rock-salt scandium monosulphide by PET-MAD-S 1.6 (machine-learned potential) (remark: without LO-TO splitting) → highest zone-center phonon 324 cm-1
orthorhombic niobium metal (Nb) in #70 by DFT (PBEsol) (remark: without LO-TO splitting) → highest zone-center phonon 229 cm-1